Relaxed structures from a DFT study of SiH3 adsorbed on Si-terminated PtSi(011) (axes b < a < c) precovered with 4.4 PF3 per nm²

They can include metastable forms and reference structures, such as a clean host or a free molecule. Learned potentials proposed many of the starting structures, and made any amorphous part.

A slab (F21H3P7Pt48Si49), relaxed in rev-vdW-DF2 with the first 48 atoms held:
128
Lattice="13.2958 0 0 -5.9615 11.8844 0 0 0 25" pbc="T T F"
Si 6.135 1.099 6
Si 12.101 1.52 6
Si 1.321 4.07 6
Si 7.286 4.491 6
Si -3.494 7.041 6
Si 2.472 7.462 6
Si 4.988 10.012 6
Si -2.342 10.433 6
Pt 3.877 0.831 6.859
Pt 8.06 2.352 6.859
Pt -0.938 3.802 6.859
Pt 3.245 5.323 6.859
Pt 7.544 6.773 6.859
Pt -1.569 8.294 6.859
Pt 2.729 9.744 6.859
Pt 6.912 11.265 6.859
Pt 10.164 0.376 7.21
Pt 1.167 1.826 7.21
Pt 5.35 3.347 7.21
Pt 9.648 4.797 7.21
Pt 0.535 6.318 7.21
Pt 4.834 7.768 7.21
Pt -4.279 9.289 7.21
Pt 0.019 10.739 7.21
Si 7.906 0.108 8.069
Si 10.422 2.658 8.069
Si 3.091 3.079 8.069
Si 5.607 5.629 8.069
Si -1.723 6.051 8.069
Si 0.793 8.601 8.069
Si 6.758 9.022 8.069
Si -4.021 11.572 8.069
Si 4.608 0.151 9.099
Si 7.124 2.701 9.099
Si -0.206 3.122 9.099
Si 2.31 5.672 9.099
Si 8.275 6.093 9.099
Si -2.505 8.643 9.099
Si 3.461 9.065 9.099
Si 5.977 11.615 9.099
Pt 0.567 0.984 9.958
Pt 4.866 2.433 9.958
Pt 9.049 3.955 9.958
Pt 0.051 5.405 9.958
Pt 4.234 6.926 9.958
Pt 8.533 8.376 9.958
Pt -0.58 9.897 9.958
Pt 3.719 11.347 9.958
Pt 11.146 1.946 10.242
Pt 2.138 3.461 10.24
Pt 6.361 4.915 10.224
Pt -3.274 10.866 10.246
Pt 6.94 0.487 10.252
Pt 1.504 7.895 10.287
Pt 5.832 9.394 10.281
Pt -2.666 6.446 10.361
Si 2.876 1.289 11.019
Si -1.962 4.262 11.036
Si 1.744 10.208 11.018
Si 4.148 4.592 11.084
Si 6.595 7.225 11.072
Si 8.891 1.633 11.241
Si 7.786 10.557 11.236
Si -0.74 7.62 11.321
Si 0.747 4.628 12.242
Si -0.419 1.138 12.307
Si 5.619 1.606 12.267
Si 8.151 4.209 12.31
Si 3.28 7.052 12.28
Si -1.491 10.037 12.289
Si 4.506 10.504 12.253
Si 9.527 7.283 12.407
Pt 1.554 2.407 12.877
Pt -3.857 9.733 12.926
Pt 0.506 11.304 12.91
Pt 3.66 0.33 13.021
Pt 10.529 0.903 12.993
Pt 5.774 3.865 13.019
Pt 5.311 8.315 12.974
Pt 2.562 9.212 13.011
Pt -1.201 3.396 13.098
Pt 0.848 6.888 13.09
Pt 3.082 4.804 13.172
Pt 7.314 6.293 13.157
Pt 7.895 1.9 13.621
Pt 6.844 10.847 13.607
Si 9.856 3.508 13.809
Pt -1.641 8.143 13.913
Si -1.089 5.655 14.033
Si 7.655 8.486 13.983
Si 3.681 2.558 14.138
Si 5.037 6.049 14.107
Si 2.669 11.453 14.112
Si 1.573 0.314 14.203
Si 0.55 9.259 14.31
Pt 9.844 5.896 14.52
P 7.203 2.285 15.729
P 6.209 10.981 15.777
P -2.157 9.052 15.89
F 1.41 4.721 16.046
F -1.955 10.599 15.97
P -0.03 5.305 16.052
F 5.864 1.645 16.245
P 2.365 1.681 16.151
F 6.947 3.767 16.194
P 1.755 10.366 16.18
F 11.558 0.419 16.35
F 5.143 9.949 16.282
Si 4.583 6.321 16.399
F -3.62 8.976 16.47
F 0.871 2.082 16.599
H 3.196 6.827 16.572
P 9.444 5.656 16.698
F 8.138 1.851 16.91
F 2.091 8.962 16.873
F 7.308 10.734 16.872
F 0.195 6.556 16.951
H 5.561 7.294 16.967
F 3.026 2.801 17.123
F -0.735 4.352 17.067
H 4.718 5 17.075
F 0.531 10.903 17.051
F 2.837 11.119 17.128
F 2.657 0.512 17.19
F -1.387 8.662 17.201
F 8.085 6.14 17.33
F 9.524 4.227 17.361
F -2.877 6.386 17.711

A slab (F21H3P7Pt48Si49), relaxed in rev-vdW-DF2 with the first 48 atoms held:
128
Lattice="13.2958 0 0 -5.9615 11.8844 0 0 0 25" pbc="T T F"
Si 6.135 1.099 6
Si 12.101 1.52 6
Si 1.321 4.07 6
Si 7.286 4.491 6
Si -3.494 7.041 6
Si 2.472 7.462 6
Si 4.988 10.012 6
Si -2.342 10.433 6
Pt 3.877 0.831 6.859
Pt 8.06 2.352 6.859
Pt -0.938 3.802 6.859
Pt 3.245 5.323 6.859
Pt 7.544 6.773 6.859
Pt -1.569 8.294 6.859
Pt 2.729 9.744 6.859
Pt 6.912 11.265 6.859
Pt 10.164 0.376 7.21
Pt 1.167 1.826 7.21
Pt 5.35 3.347 7.21
Pt 9.648 4.797 7.21
Pt 0.535 6.318 7.21
Pt 4.834 7.768 7.21
Pt -4.279 9.289 7.21
Pt 0.019 10.739 7.21
Si 7.906 0.108 8.069
Si 10.422 2.658 8.069
Si 3.091 3.079 8.069
Si 5.607 5.629 8.069
Si -1.723 6.051 8.069
Si 0.793 8.601 8.069
Si 6.758 9.022 8.069
Si -4.021 11.572 8.069
Si 4.608 0.151 9.099
Si 7.124 2.701 9.099
Si -0.206 3.122 9.099
Si 2.31 5.672 9.099
Si 8.275 6.093 9.099
Si -2.505 8.643 9.099
Si 3.461 9.065 9.099
Si 5.977 11.615 9.099
Pt 0.567 0.984 9.958
Pt 4.866 2.433 9.958
Pt 9.049 3.955 9.958
Pt 0.051 5.405 9.958
Pt 4.234 6.926 9.958
Pt 8.533 8.376 9.958
Pt -0.58 9.897 9.958
Pt 3.719 11.347 9.958
Pt 6.97 0.513 10.267
Pt 11.148 1.952 10.28
Pt 2.144 3.477 10.274
Pt 6.336 4.921 10.271
Pt -2.667 6.444 10.253
Pt 1.549 7.892 10.259
Pt 5.823 9.409 10.29
Pt -3.294 10.87 10.261
Si 2.891 1.299 11.007
Si -1.94 4.265 11.027
Si 1.747 10.214 11.027
Si 6.547 7.234 11.077
Si -0.664 7.566 11.146
Si 8.921 1.649 11.284
Si 4.098 4.621 11.262
Si 7.778 10.556 11.261
Si 5.62 1.626 12.249
Si 0.767 4.555 12.249
Si 9.256 7.58 12.233
Si -0.412 1.102 12.301
Si 8.042 4.118 12.306
Si 3.288 7.056 12.333
Si -1.518 10.035 12.277
Si 4.451 10.49 12.262
Pt 1.616 2.369 12.897
Pt 10.045 5.38 12.882
Pt 0.481 11.324 12.893
Pt 3.683 0.318 12.999
Pt -1.175 3.285 13.034
Pt 0.912 6.809 13.036
Pt 5.291 8.329 12.973
Pt 2.473 9.22 13.047
Pt 10.529 0.854 13.053
Pt 5.7 3.882 13.058
Pt 7.3 6.309 13.142
Pt -3.874 9.84 13.057
Pt -1.719 7.828 13.263
Pt 7.96 1.963 13.635
Pt 3.081 4.881 13.622
Pt 6.813 10.839 13.63
Si -1.139 5.538 14.125
Si 1.588 0.259 14.207
Si 3.776 2.489 14.163
Si 7.66 8.496 14.176
Si 0.293 9.123 14.163
Si 2.605 11.414 14.165
Si 10.059 3.3 14.252
Si 5.148 6.17 14.259
P 2.229 5.037 15.725
P 7.36 2.321 15.789
P 6.083 11.088 15.76
F 1.127 3.993 16.141
P 2.742 1.227 16.206
F 6.936 3.76 16.244
P -2.232 4.582 16.183
F 1.533 6.339 16.243
F 4.757 10.374 16.205
F 11.758 0.641 16.302
P 1.313 10.248 16.28
F 6.168 1.507 16.404
H 6.386 7.938 16.448
Si 5.342 6.868 16.519
F -2.289 11.858 16.515
F -2.321 8.134 16.572
F 9.686 5.049 16.836
F 2.147 8.985 16.76
F 8.447 2.057 16.885
F 3.215 4.826 16.928
F 7.003 10.58 16.927
F 11.431 3.275 17.015
H 4.069 7.438 17.036
F -1.351 5.528 17.15
F 1.525 0.934 17.22
P -3.531 8.987 17.176
F 0.005 10.076 17.183
F 3.444 2.2 17.284
F 1.984 11.281 17.319
H 5.82 5.773 17.408
F 8.942 7.772 17.8
F -2.812 9.455 18.514

A slab (F21H3P7Pt48Si49), relaxed in rev-vdW-DF2 with the first 48 atoms held:
128
Lattice="13.2958 0 0 -5.9615 11.8844 0 0 0 25" pbc="T T F"
Si 6.135 1.099 6
Si 12.101 1.52 6
Si 1.321 4.07 6
Si 7.286 4.491 6
Si -3.494 7.041 6
Si 2.472 7.462 6
Si 4.988 10.012 6
Si -2.342 10.433 6
Pt 3.877 0.831 6.859
Pt 8.06 2.352 6.859
Pt -0.938 3.802 6.859
Pt 3.245 5.323 6.859
Pt 7.544 6.773 6.859
Pt -1.569 8.294 6.859
Pt 2.729 9.744 6.859
Pt 6.912 11.265 6.859
Pt 10.164 0.376 7.21
Pt 1.167 1.826 7.21
Pt 5.35 3.347 7.21
Pt 9.648 4.797 7.21
Pt 0.535 6.318 7.21
Pt 4.834 7.768 7.21
Pt -4.279 9.289 7.21
Pt 0.019 10.739 7.21
Si 7.906 0.108 8.069
Si 10.422 2.658 8.069
Si 3.091 3.079 8.069
Si 5.607 5.629 8.069
Si -1.723 6.051 8.069
Si 0.793 8.601 8.069
Si 6.758 9.022 8.069
Si -4.021 11.572 8.069
Si 4.608 0.151 9.099
Si 7.124 2.701 9.099
Si -0.206 3.122 9.099
Si 2.31 5.672 9.099
Si 8.275 6.093 9.099
Si -2.505 8.643 9.099
Si 3.461 9.065 9.099
Si 5.977 11.615 9.099
Pt 0.567 0.984 9.958
Pt 4.866 2.433 9.958
Pt 9.049 3.955 9.958
Pt 0.051 5.405 9.958
Pt 4.234 6.926 9.958
Pt 8.533 8.376 9.958
Pt -0.58 9.897 9.958
Pt 3.719 11.347 9.958
Pt -2.673 6.44 10.239
Pt 1.548 7.886 10.245
Pt 6.968 0.484 10.294
Pt 11.152 1.962 10.258
Pt 2.145 3.478 10.283
Pt 6.33 4.926 10.281
Pt 5.818 9.41 10.296
Pt -3.301 10.878 10.271
Si 2.895 1.306 11.034
Si -1.932 4.265 11.039
Si 6.534 7.241 11.078
Si -0.674 7.564 11.103
Si 1.762 10.197 11.076
Si 8.913 1.668 11.247
Si 4.096 4.622 11.272
Si 7.772 10.563 11.266
Si 9.219 7.611 12.228
Si -1.562 10.062 12.242
Si 4.498 10.518 12.249
Si -0.377 1.148 12.294
Si 5.619 1.62 12.264
Si 8.018 4.132 12.297
Si 0.771 4.581 12.255
Si 3.293 7.107 12.31
Pt 10.009 5.401 12.848
Pt 1.638 2.413 12.927
Pt 3.7 0.33 13.04
Pt 10.553 0.928 12.992
Pt 0.955 6.838 13.015
Pt 5.289 8.348 13.013
Pt 0.498 11.315 12.993
Pt -1.161 3.323 13.065
Pt 5.693 3.881 13.084
Pt 7.282 6.32 13.137
Pt -3.892 9.867 13.086
Pt -1.753 7.804 13.226
Pt 2.532 9.279 13.166
Pt 7.941 1.966 13.597
Pt 3.105 4.935 13.625
Pt 6.803 10.886 13.619
Si 0.237 9.038 13.914
Si 2.801 11.506 14.105
Si 1.594 0.298 14.229
Si 3.753 2.522 14.199
Si 10.031 3.314 14.217
Si -1.215 5.552 14.163
Si 7.638 8.518 14.167
Si 5.168 6.185 14.293
P 2.276 5.273 15.706
P 7.323 2.075 15.781
P 6.136 11.138 15.773
F 0.917 4.621 16.137
P 10.835 4.688 16.14
P 2.587 1.348 16.231
F 2.006 6.736 16.225
P 0.012 9.435 16.156
F 11.749 0.679 16.32
F 6.203 1.094 16.287
F 4.891 10.347 16.317
F 6.783 3.404 16.411
H 6.594 7.776 16.538
Si 5.468 6.788 16.575
F -1.125 10.398 16.596
F 9.365 4.881 16.763
F 8.422 1.737 16.855
F 1.301 2.022 16.89
F 3.146 4.78 16.924
F -3.514 8.518 16.909
F 1.23 10.061 16.904
F 7.164 10.713 16.888
F 11.418 3.506 17.03
F -0.28 8.198 17.048
F -3.334 11.843 17.047
F -1.865 5.852 17.1
H 4.274 7.452 17.174
F 3.629 2.015 17.277
H 5.865 5.621 17.413
P -3.937 8.751 18.435
F 9.073 7.232 18.809
F -2.463 8.848 19.037

A slab (F21H3P7Pt48Si49), relaxed in rev-vdW-DF2 with the first 48 atoms held:
128
Lattice="13.2958 0 0 -5.9615 11.8844 0 0 0 25" pbc="T T F"
Si 6.135 1.099 6
Si 12.101 1.52 6
Si 1.321 4.07 6
Si 7.286 4.491 6
Si -3.494 7.041 6
Si 2.472 7.462 6
Si 4.988 10.012 6
Si -2.342 10.433 6
Pt 3.877 0.831 6.859
Pt 8.06 2.352 6.859
Pt -0.938 3.802 6.859
Pt 3.245 5.323 6.859
Pt 7.544 6.773 6.859
Pt -1.569 8.294 6.859
Pt 2.729 9.744 6.859
Pt 6.912 11.265 6.859
Pt 10.164 0.376 7.21
Pt 1.167 1.826 7.21
Pt 5.35 3.347 7.21
Pt 9.648 4.797 7.21
Pt 0.535 6.318 7.21
Pt 4.834 7.768 7.21
Pt -4.279 9.289 7.21
Pt 0.019 10.739 7.21
Si 7.906 0.108 8.069
Si 10.422 2.658 8.069
Si 3.091 3.079 8.069
Si 5.607 5.629 8.069
Si -1.723 6.051 8.069
Si 0.793 8.601 8.069
Si 6.758 9.022 8.069
Si -4.021 11.572 8.069
Si 4.608 0.151 9.099
Si 7.124 2.701 9.099
Si -0.206 3.122 9.099
Si 2.31 5.672 9.099
Si 8.275 6.093 9.099
Si -2.505 8.643 9.099
Si 3.461 9.065 9.099
Si 5.977 11.615 9.099
Pt 0.567 0.984 9.958
Pt 4.866 2.433 9.958
Pt 9.049 3.955 9.958
Pt 0.051 5.405 9.958
Pt 4.234 6.926 9.958
Pt 8.533 8.376 9.958
Pt -0.58 9.897 9.958
Pt 3.719 11.347 9.958
Pt 2.136 3.458 10.235
Pt -2.693 6.428 10.246
Pt 6.961 0.479 10.296
Pt 11.152 1.965 10.259
Pt 6.362 4.92 10.267
Pt -3.305 10.875 10.28
Pt 1.533 7.877 10.354
Pt 5.819 9.406 10.35
Si 2.895 1.298 11.049
Si -1.947 4.271 11.03
Si 4.134 4.593 11.089
Si 6.545 7.235 11.06
Si -0.717 7.592 11.074
Si 1.755 10.206 11.1
Si 8.908 1.661 11.248
Si 7.742 10.624 11.276
Si 9.24 7.618 12.243
Si -1.573 10.082 12.249
Si -0.398 1.167 12.302
Si 5.623 1.609 12.279
Si 8.066 4.137 12.303
Si 0.729 4.651 12.27
Si 3.258 7.143 12.259
Si 4.47 10.533 12.252
Pt 1.581 2.442 12.873
Pt 10.015 5.411 12.917
Pt 10.542 0.937 12.992
Pt -3.93 9.905 13.046
Pt 0.497 11.311 13.012
Pt 3.687 0.361 13.087
Pt -1.186 3.361 13.064
Pt 5.774 3.877 13.066
Pt 5.247 8.371 13.103
Pt 3.084 4.851 13.214
Pt 7.29 6.352 13.162
Pt -1.738 7.798 13.212
Pt 2.528 9.298 13.195
Pt 1.011 6.826 13.385
Pt 7.942 1.958 13.615
Pt 6.768 10.982 13.752
Si 0.201 9.065 13.94
Si 5.036 6.068 13.992
Si 7.532 8.643 13.988
Si 3.672 2.602 14.171
Si -1.213 5.555 14.236
Si 2.808 11.514 14.194
Si 1.582 0.384 14.262
Si 10.033 3.3 14.254
Si 1.549 6.19 15.603
P 7.295 2.151 15.778
H 3.012 6.533 15.913
P 6.044 11.339 15.858
H 1.337 4.785 16.057
P 8.538 8.524 16.107
P 2.422 1.749 16.159
P 10.969 4.557 16.229
P -0.236 9.532 16.179
F 11.324 0.788 16.312
F 6.016 1.378 16.266
F -1.113 10.804 16.332
F 6.956 3.559 16.38
P 4.94 6.339 16.355
F 9.347 7.227 16.39
F -3.728 9.618 16.535
F 5.021 10.318 16.477
H 0.869 7.062 16.617
F 0.968 2.139 16.708
F 6.474 6.245 16.737
F 8.291 1.657 16.892
F -1.492 3.4 16.913
F 7.136 11.269 16.998
F 2.821 0.53 17.114
F 3.133 2.83 17.144
F 9.605 4.468 17.087
F -1.04 8.553 17.088
F 0.966 9.899 17.107
F -1.764 5.725 17.21
F 4.63 7.626 17.203
F 4.436 5.19 17.285
F 7.619 8.56 17.375

A slab (F21H3P7Pt48Si49), relaxed in rev-vdW-DF2 with the first 48 atoms held:
128
Lattice="13.2958 0 0 -5.9615 11.8844 0 0 0 25" pbc="T T F"
Si 6.135 1.099 6
Si 12.101 1.52 6
Si 1.321 4.07 6
Si 7.286 4.491 6
Si -3.494 7.041 6
Si 2.472 7.462 6
Si 4.988 10.012 6
Si -2.342 10.433 6
Pt 3.877 0.831 6.859
Pt 8.06 2.352 6.859
Pt -0.938 3.802 6.859
Pt 3.245 5.323 6.859
Pt 7.544 6.773 6.859
Pt -1.569 8.294 6.859
Pt 2.729 9.744 6.859
Pt 6.912 11.265 6.859
Pt 10.164 0.376 7.21
Pt 1.167 1.826 7.21
Pt 5.35 3.347 7.21
Pt 9.648 4.797 7.21
Pt 0.535 6.318 7.21
Pt 4.834 7.768 7.21
Pt -4.279 9.289 7.21
Pt 0.019 10.739 7.21
Si 7.906 0.108 8.069
Si 10.422 2.658 8.069
Si 3.091 3.079 8.069
Si 5.607 5.629 8.069
Si -1.723 6.051 8.069
Si 0.793 8.601 8.069
Si 6.758 9.022 8.069
Si -4.021 11.572 8.069
Si 4.608 0.151 9.099
Si 7.124 2.701 9.099
Si -0.206 3.122 9.099
Si 2.31 5.672 9.099
Si 8.275 6.093 9.099
Si -2.505 8.643 9.099
Si 3.461 9.065 9.099
Si 5.977 11.615 9.099
Pt 0.567 0.984 9.958
Pt 4.866 2.433 9.958
Pt 9.049 3.955 9.958
Pt 0.051 5.405 9.958
Pt 4.234 6.926 9.958
Pt 8.533 8.376 9.958
Pt -0.58 9.897 9.958
Pt 3.719 11.347 9.958
Pt 6.348 4.931 10.245
Pt 6.968 0.514 10.281
Pt 11.152 1.956 10.27
Pt 2.162 3.463 10.29
Pt -2.66 6.458 10.279
Pt 1.521 7.893 10.278
Pt 5.817 9.421 10.274
Pt -3.291 10.859 10.266
Si -1.917 4.271 11.017
Si 6.564 7.24 11.012
Si 1.737 10.213 11.01
Si 2.89 1.281 11.068
Si 4.116 4.623 11.241
Si 8.929 1.643 11.284
Si -0.698 7.584 11.289
Si 7.777 10.552 11.269
Si 5.63 1.591 12.214
Si 0.812 4.543 12.248
Si 9.299 7.552 12.249
Si 4.452 10.493 12.227
Si -0.366 1.093 12.314
Si 8.144 4.061 12.3
Si 3.283 7.038 12.298
Si -1.559 10.04 12.307
Pt 10.138 5.374 12.907
Pt 5.3 8.326 12.894
Pt 0.466 11.31 12.901
Pt 10.536 0.848 13.022
Pt 1.655 2.378 12.968
Pt -1.142 3.259 13.017
Pt 5.771 3.864 12.963
Pt 7.364 6.239 12.997
Pt 2.502 9.205 13.002
Pt 3.66 0.328 13.123
Pt 0.922 6.781 13.06
Pt -3.906 9.8 13.055
Pt 3.181 4.91 13.621
Pt 6.785 10.833 13.638
Pt 7.978 1.958 13.686
Pt -1.636 7.903 13.657
Si 3.969 2.548 14.07
Si 2.607 11.409 14.13
Si 10.086 3.261 14.25
Si -1.025 5.461 14.153
Si 5.289 6.225 14.214
Si 7.45 8.421 14.156
Si 1.519 0.217 14.259
Si 0.458 9.206 14.25
P 5.932 11.052 15.729
P 7.232 2.253 15.802
P 2.514 5.047 15.779
P -2.252 8.285 15.798
F 11.165 0.472 16.201
F 6.541 3.59 16.232
F 1.245 4.235 16.218
P -2.14 4.394 16.194
P 6.404 7.26 16.186
F -2.647 9.738 16.235
F 4.853 10.001 16.175
P 1.552 10.329 16.192
F 6.146 1.257 16.348
H 2.903 1.876 16.445
F 2.149 6.429 16.405
F -3.468 7.502 16.404
Si 1.767 0.902 16.52
F 7.35 6.064 16.608
F -1.512 3.072 16.817
F 2.263 9.037 16.773
F 3.515 4.537 16.876
F -1.19 8.002 16.912
F 6.912 10.919 16.948
H 0.547 1.583 17.033
F 8.281 2.16 16.957
F 9.813 4.57 17.046
F 0.239 10.419 17.108
F -1.325 5.362 17.207
F 5.156 7.007 17.173
F 7.041 8.32 17.226
F 2.351 11.34 17.178
H -3.811 11.667 17.423
